Relaxed structures from a DFT study of an O vacancy near the interface of SiO2 on the polar faces of 4H-SiC (model 3)

They can include metastable forms and reference structures, such as a clean host or a free molecule. Learned potentials proposed many of the starting structures, and made any amorphous part.

A periodic cell (C182H16O123Si238, charge +1, net moment 1 μB), relaxed in HSE06:
559
Lattice="10.6704 11.089 0 -11.524 11.089 0 -0.2774 0.1456 26.3739" pbc="T T T"
C 4.117 4.501 0.603
C 3.267 7.493 0.588
C 3.683 15.587 0.628
C 2.845 18.573 0.602
C -0.973 3.016 0.737
C -5.591 9.643 0.693
C 5.502 9.655 0.684
C -3.496 11.878 0.686
C 7.602 11.884 0.674
C -6.498 12.616 0.708
C 4.595 12.619 0.715
C -1.398 14.103 0.744
C -4.39 14.858 0.678
C 6.695 14.855 0.691
C 0.035 0.056 0.755
C 1.953 2.185 0.753
C 1.149 5.223 0.751
C -1.807 5.97 0.797
C -4.792 6.71 0.778
C 6.309 6.716 0.765
C 0.328 8.175 0.8
C -2.589 8.982 0.823
C 8.508 8.981 0.823
C -8.689 10.413 0.84
C 2.405 10.416 0.841
C -0.394 11.146 0.76
C 1.525 13.275 0.763
C 0.722 16.312 0.762
C -2.232 17.059 0.802
C -0.096 19.263 0.803
Si -7.814 13.844 1.238
Si 0.722 3.5 1.343
Si -2.257 4.245 1.326
Si 2.861 5.745 1.265
Si -6.091 7.941 1.316
Si 5.006 7.947 1.3
Si -6.913 10.886 1.289
Si 4.18 10.889 1.291
Si -1.757 12.355 1.287
Si 9.341 12.356 1.281
Si -4.79 13.12 1.315
Si 6.304 13.118 1.319
Si 3.28 13.842 1.254
Si -2.679 15.334 1.33
Si -5.68 16.075 1.303
Si 5.412 16.072 1.32
Si 2.431 16.832 1.283
Si -0.111 6.458 1.373
Si -3.074 7.206 1.356
Si 2.023 8.663 1.379
Si -0.873 9.448 1.415
Si -3.925 10.183 1.378
Si 7.172 10.188 1.368
Si 0.295 14.589 1.352
Si -0.537 17.547 1.38
Si -3.499 18.296 1.356
Si 1.599 19.75 1.382
Si -1.298 20.537 1.415
Si -9.902 11.636 1.628
Si 1.193 11.636 1.632
C 0.744 3.499 3.234
C -2.248 4.237 3.22
C 2.882 5.732 3.177
C -3.085 7.216 3.239
C -6.092 7.941 3.211
C 5.006 7.943 3.198
C -3.934 10.162 3.249
C 7.163 10.163 3.241
C -6.931 10.888 3.204
C 4.164 10.888 3.205
C -1.798 12.365 3.209
C 9.3 12.365 3.204
C -4.799 13.112 3.204
C 6.297 13.11 3.206
C -7.804 13.851 3.167
C 3.291 13.85 3.178
C 0.317 14.588 3.243
C -2.673 15.326 3.224
C -5.668 16.07 3.195
C 5.426 16.069 3.207
C 2.453 16.82 3.192
C -3.511 18.305 3.239
C -0.102 6.459 3.255
C 2.036 8.666 3.265
C -0.924 9.426 3.291
C -0.528 17.549 3.262
C 1.611 19.755 3.269
C -1.349 20.515 3.291
C -9.912 11.632 3.418
C 1.184 11.632 3.422
Si 2.456 4.002 3.826
Si -3.525 5.474 3.84
Si 4.581 6.216 3.828
Si 6.719 8.433 3.847
Si -5.226 11.388 3.849
Si 5.872 11.386 3.848
Si -3.088 13.599 3.84
Si 8.009 13.598 3.838
Si -6.09 14.346 3.819
Si 5.006 14.344 3.825
Si 2.028 15.091 3.837
Si -3.951 16.564 3.84
Si 4.152 17.305 3.84
Si 0.308 1.793 3.907
Si -0.536 4.735 3.86
Si 1.607 6.943 3.868
Si -1.375 7.695 3.88
Si -4.378 8.432 3.854
Si -7.358 9.17 3.867
Si 3.74 9.168 3.86
Si 0.765 9.885 3.947
Si -2.221 10.653 3.877
Si 8.877 10.653 3.873
Si -8.182 12.138 3.887
Si 2.914 12.137 3.891
Si -0.12 12.883 3.912
Si -0.963 15.826 3.867
Si 1.18 18.034 3.878
Si -1.801 18.786 3.884
Si 0.339 20.975 3.949
C 2.462 3.998 5.731
C -3.522 5.473 5.736
C 4.586 6.215 5.726
C -4.378 8.427 5.747
C 6.72 8.426 5.741
C -5.225 11.383 5.744
C 5.874 11.381 5.741
C -3.089 13.6 5.739
C 8.009 13.598 5.736
C -6.082 14.343 5.721
C 5.014 14.342 5.724
C 2.033 15.088 5.741
C -3.947 16.562 5.737
C 4.157 17.304 5.737
C 0.319 1.786 5.787
C -0.527 4.736 5.753
C 1.61 6.947 5.76
C -1.379 7.693 5.77
C -7.359 9.173 5.762
C 3.739 9.171 5.755
C 0.76 9.898 5.82
C -2.23 10.647 5.769
C 8.868 10.645 5.766
C -8.195 12.133 5.773
C 2.901 12.132 5.776
C -0.108 12.876 5.792
C -0.953 15.828 5.761
C 1.183 18.039 5.771
C -1.805 18.783 5.775
C 0.334 20.989 5.822
Si 6.297 13.108 6.347
Si -5.659 16.071 6.346
Si 5.438 16.07 6.348
Si 0.758 3.511 6.38
Si -2.234 4.24 6.353
Si 2.888 5.717 6.368
Si -0.096 6.461 6.382
Si -3.091 7.197 6.364
Si -6.085 7.935 6.373
Si 5.014 7.933 6.365
Si 2.041 8.664 6.402
Si -0.956 9.412 6.407
Si -3.943 10.149 6.37
Si 7.157 10.146 6.367
Si -6.926 10.893 6.384
Si 4.173 10.891 6.378
Si -9.913 11.641 6.403
Si 1.183 11.639 6.402
Si -1.813 12.373 6.383
Si 9.286 12.371 6.381
Si -4.801 13.109 6.35
Si -7.782 13.861 6.366
Si 3.314 13.86 6.369
Si 0.329 14.602 6.387
Si -2.661 15.33 6.358
Si 2.459 16.809 6.379
Si -0.522 17.553 6.391
Si -3.517 18.287 6.365
Si 1.614 19.758 6.412
Si -1.381 20.503 6.412
C -2.225 4.243 8.235
C -3.085 7.197 8.247
C -4.8 13.103 8.237
C 6.295 13.103 8.231
C -7.788 13.857 8.249
C -2.649 15.332 8.244
C -5.659 16.07 8.234
C 5.435 16.069 8.236
C 0.764 3.509 8.27
C 2.885 5.718 8.26
C -0.089 6.469 8.272
C -6.087 7.931 8.262
C 5.012 7.928 8.255
C 2.037 8.667 8.29
C -0.954 9.414 8.298
C -3.94 10.14 8.26
C 7.159 10.135 8.255
C -6.933 10.889 8.267
C 4.166 10.887 8.259
C -9.917 11.64 8.299
C 1.179 11.638 8.298
C -1.807 12.368 8.261
C 9.291 12.365 8.256
C 3.307 13.857 8.252
C 0.335 14.599 8.28
C 2.456 16.81 8.272
C -0.514 17.56 8.285
C -3.508 18.288 8.25
C 1.61 19.761 8.302
C -1.377 20.505 8.303
Si -3.94 3.748 8.829
Si -4.367 14.838 8.832
Si 2.043 2.279 8.915
Si -0.948 2.998 8.868
Si 4.155 4.484 8.881
Si 1.183 5.233 8.903
Si -1.797 5.973 8.871
Si -4.79 6.707 8.862
Si 6.31 6.708 8.861
Si 3.31 7.43 8.91
Si 0.331 8.188 8.93
Si -2.658 8.908 8.909
Si -5.652 9.655 8.883
Si 5.449 9.651 8.876
Si -8.638 10.399 8.918
Si 2.463 10.392 8.898
Si -0.539 11.141 8.917
Si 10.565 11.143 8.928
Si -3.511 11.869 8.865
Si 7.584 11.866 8.855
Si -6.518 12.622 8.871
Si 4.579 12.62 8.864
Si 1.615 13.368 8.913
Si -1.374 14.088 8.877
Si 3.727 15.574 8.885
Si 0.755 16.323 8.916
Si -2.223 17.065 8.878
Si 2.881 18.525 8.922
Si -0.095 19.283 8.945
Si -3.078 20 8.916
C -0.946 2.987 10.747
C -3.935 3.749 10.693
C -4.782 6.708 10.74
C -3.509 11.857 10.747
C 7.578 11.853 10.727
C -4.359 14.84 10.697
C -5.204 17.8 10.74
C -0.112 0.062 10.839
C 1.178 5.236 10.802
C -1.779 5.977 10.755
C 3.302 7.423 10.82
C 0.337 8.202 10.85
C -2.65 8.894 10.818
C -5.652 9.647 10.769
C 5.446 9.643 10.762
C -8.639 10.403 10.814
C 2.464 10.39 10.789
C -0.546 11.145 10.829
C -6.524 12.619 10.756
C 4.567 12.618 10.752
C -9.475 13.374 10.824
C 1.619 13.369 10.828
C -1.369 14.077 10.766
C -7.376 15.572 10.774
C 3.717 15.573 10.78
C 0.751 16.322 10.825
C -2.203 17.069 10.764
C 2.873 18.519 10.834
C -3.065 19.989 10.83
C -0.087 19.297 10.867
Si -2.214 4.241 11.298
Si -5.222 4.979 11.296
Si -4.798 13.109 11.28
Si 6.298 13.105 11.269
Si -2.644 15.335 11.303
Si -5.65 16.072 11.295
Si 0.741 3.512 11.402
Si -0.086 6.47 11.446
Si -3.077 7.148 11.421
Si -6.071 7.915 11.385
Si 5.024 7.914 11.38
Si -3.941 10.133 11.38
Si 7.158 10.134 11.376
Si -6.923 10.889 11.391
Si 4.176 10.882 11.373
Si -9.916 11.647 11.435
Si 1.183 11.624 11.384
Si -1.844 12.381 11.435
Si 9.242 12.379 11.419
Si 0.317 14.598 11.417
Si -3.5 18.245 11.427
Si 2.873 5.694 11.462
Si -9.045 8.696 11.495
Si 2.053 8.683 11.464
Si -0.961 9.421 11.477
Si -7.76 13.864 11.463
Si 3.337 13.865 11.456
Si 2.449 16.792 11.472
Si -0.513 17.568 11.457
Si -1.374 20.526 11.511
C -2.186 4.253 13.121
C -5.243 4.983 13.112
C -4.795 13.086 13.091
C 6.29 13.083 13.079
C -2.613 15.345 13.125
C -5.667 16.079 13.111
C 7.142 10.11 13.25
C 0.712 3.521 13.282
C -3.074 7.098 13.347
C -6.064 7.883 13.259
C 5.026 7.882 13.255
C -3.95 10.111 13.256
C -6.899 10.884 13.277
C 4.194 10.875 13.265
C 1.188 11.63 13.256
C -9.915 11.682 13.318
C 9.186 12.392 13.344
C 0.294 14.598 13.341
C 2.866 5.673 13.42
C -0.062 6.484 13.364
C -9.012 8.725 13.436
C 2.084 8.708 13.406
C -0.968 9.44 13.424
C -1.877 12.401 13.421
C -7.722 13.871 13.443
C 2.444 16.775 13.437
C -0.486 17.58 13.374
C -3.496 18.197 13.353
C 3.366 13.868 13.453
C -1.369 20.553 13.474
Si 0.241 1.801 13.834
Si -2.81 2.654 13.842
Si -4.351 8.349 13.831
Si 6.741 8.354 13.828
Si -5.193 11.423 13.771
Si 5.903 11.421 13.756
Si -0.12 12.85 13.791
Si -0.581 4.76 13.88
Si -3.559 5.259 13.863
Si 4.63 6.14 13.851
Si -8.16 12.115 13.914
Si 2.936 12.096 13.853
Si -3.243 13.758 13.866
Si -5.872 14.394 13.876
Si 5.233 14.388 13.878
Si -1.018 15.866 13.876
Si -3.99 16.362 13.864
Si 4.217 17.233 13.858
Si 2.392 3.913 14.028
Si 1.648 6.983 14.015
Si -1.39 7.667 13.987
Si -7.234 9.163 13.963
Si 3.856 9.156 13.96
Si 0.766 9.928 13.965
Si -2.319 10.648 13.995
Si 8.776 10.667 13.989
Si 1.989 15.032 14.041
Si 1.219 18.093 14.039
Si -1.811 18.779 14.004
Si -10.29 10.001 14.066
C -3.929 3.727 15.087
C -4.362 14.834 15.094
O 0.086 1.888 15.444
O -5.044 11.647 15.384
O 5.995 11.642 15.373
O -0.879 4.854 15.511
O -6.238 5.935 15.468
O 4.841 5.945 15.462
H -1.397 7.669 15.469
O -4.372 8.255 15.454
O 6.712 8.258 15.451
O -8.1 11.931 15.536
O 2.818 11.91 15.494
O 0.173 12.715 15.486
O -1.33 15.951 15.505
H -1.828 18.742 15.486
O 1.761 7.209 15.646
O -6.851 9.133 15.593
O 4.226 9.143 15.593
O -2.613 10.671 15.634
O 8.442 10.697 15.619
O 2.054 3.646 15.659
O 0.823 10.181 15.664
O -10.09 10.257 15.708
O 1.662 14.826 15.723
O 1.3 18.266 15.683
H -3.921 3.721 16.171
Si 1.405 11.587 16.166
H -4.371 14.835 16.178
Si 7.093 11.114 16.436
Si 1.014 2.666 16.506
Si -5.524 8.739 16.482
Si 5.56 8.743 16.475
Si -3.967 11.095 16.452
Si -9.133 11.269 16.588
Si 0.707 13.869 16.626
Si -0.574 4.909 17.099
Si -6.365 6.047 17.066
Si 4.704 6.057 17.058
Si -1.041 16.01 17.084
Si 1.855 6.799 17.208
Si 1.434 17.836 17.237
O -4.777 9.943 17.268
O 6.295 9.955 17.261
O -9.823 12.553 17.32
O 7.445 12.309 17.441
O -0.53 14.483 17.417
O 0.017 3.457 17.501
O 0.594 5.905 17.5
O 3.171 5.929 17.489
O -5.844 7.523 17.494
O 5.232 7.533 17.489
O -3.579 12.273 17.467
O 1.344 12.595 17.461
O 0.223 16.855 17.524
O 2.772 16.995 17.491
O -8.393 10.544 17.811
O -6.037 15.945 17.772
O 5.08 15.932 17.787
O -1.76 5.508 18.028
O -2.2 16.64 18.007
O 1.807 7.943 18.354
O 1.363 18.931 18.416
Si 7.171 12.756 18.947
Si -3.912 12.762 18.953
O -4.489 14.269 18.961
O 6.627 14.275 19.019
Si -5.802 15.189 19.177
Si 5.315 15.2 19.208
Si -1.475 6.303 19.442
O -0.582 7.674 19.403
Si -8.525 10.551 19.424
Si 2.552 10.617 19.45
O -1.022 18.75 19.438
Si -1.913 17.386 19.454
O -7.053 14.261 19.606
Si 0.908 8.261 19.686
O -4.984 11.783 19.679
O 6.081 11.793 19.671
O 8.573 12.635 19.745
O 4.053 14.284 19.651
Si 0.477 19.321 19.73
O -9.944 9.839 19.831
O 1.123 9.881 19.811
O -2.524 12.722 19.785
O -7.272 9.641 19.915
O 3.807 9.65 19.874
O -2.928 6.739 19.971
O -3.364 17.793 20.002
O -8.475 12.047 20.057
O 2.616 12.078 20.165
O -5.093 5.246 20.319
O -5.538 16.31 20.305
O -1.132 16.263 20.336
O -0.708 5.23 20.392
O -5.236 7.891 20.499
O 5.855 7.875 20.493
Si -7.684 13.286 20.747
Si -4.32 6.591 20.766
Si 3.444 13.32 20.814
Si -4.77 17.65 20.776
Si -6.327 8.96 21.035
Si 4.763 8.959 21.003
O 1.379 7.666 21.127
O 0.931 18.734 21.179
Si -5.246 11.709 21.289
Si 5.861 11.711 21.286
Si 8.658 12.728 21.351
Si -2.474 12.796 21.394
O -5.513 10.18 21.738
O 5.568 10.18 21.711
O -6.504 12.645 21.652
O 4.637 12.674 21.694
O -8.594 14.176 21.732
O -1.609 3.129 21.754
Si -0.744 4.477 21.82
O 2.527 14.192 21.8
O -2.102 14.29 21.831
Si -1.175 15.604 21.813
O -7.291 8.166 22.046
O 3.801 8.175 22.021
O 9.702 11.685 21.99
O -1.411 11.763 22.017
O 7.201 12.315 21.953
O -3.929 12.354 21.972
O 2.788 5.735 22.08
O 2.369 16.821 22.109
O -3.971 6.422 22.337
Si 2.466 7.311 22.28
Si 2.043 18.396 22.311
O 0.705 4.172 22.43
O 0.268 15.266 22.421
O -4.436 17.461 22.351
Si 2.304 4.285 22.61
Si 1.862 15.386 22.648
O -1.51 5.443 22.837
O -1.893 16.684 22.75
O 8.787 9.59 23.278
O -2.354 9.663 23.282
Si -2.872 6.006 23.434
Si 9.508 11.03 23.448
Si -3.292 17.069 23.416
Si -1.602 11.085 23.465
O 2.022 7.629 23.842
O 1.605 18.697 23.876
O -11.221 11.045 24.125
O -0.132 11.057 24.129
O 2.719 4.209 24.189
O 2.236 15.315 24.235
O -2.388 7.293 24.263
O -2.925 18.333 24.329
Si -3.017 8.742 24.434
Si -3.464 19.821 24.44
O -3.463 5.011 24.529
O 6.453 8.678 24.524
O -2.504 11.947 24.48
O 8.58 11.876 24.452
O -3.735 15.941 24.454
O -4.619 8.6 24.557
O 4.797 15.137 24.647
O -6.238 15.26 24.612
O -7.113 9.09 24.704
O 3.959 9.13 24.693
O -5.12 11.075 24.683
O 5.923 11.156 24.69
O -4.446 13.494 24.686
O 6.79 13.563 24.669
O 4.065 6.424 24.762
O 3.659 17.477 24.781
Si 3.163 7.752 25.047
Si 3.915 4.841 25.107
Si -7.915 7.72 25.068
Si 3.469 15.9 25.136
Si -5.694 9.654 25.216
Si 5.375 9.71 25.202
Si -3.941 12.076 25.209
Si 7.164 12.1 25.193
Si -4.77 14.962 25.197
Si 6.298 14.974 25.215
Si -10.701 11.488 25.577
Si 0.392 11.493 25.582
O 1.364 1.969 25.729
O 0.937 13.061 25.737
O -2.538 9.416 25.814
O 8.56 9.399 25.813
O -9.355 10.555 25.807
O 1.737 10.558 25.808
H -1.216 3.184 26.014
H 0.815 5.36 26.027
H 6.052 6.865 26.044
H -6.766 12.742 25.984
H 4.321 12.75 25.991
H -1.638 14.272 26.02
H 0.394 16.449 26.038
H -2.055 6.137 26.082
H -5.051 6.853 26.058
H 0.049 8.334 26.078
H -2.477 17.222 26.087
H -0.374 19.418 26.081
